Simulation summary

Crystal & Case & Method & Remark & Substitution energy E$_{sub}$ [eV] \\
\hline
rutile ruthenium(IV) oxide & N on the O site, 1 out of 16 & LAK & doubtful: it includes the strain energy of another functional's geometry & 2.83 \\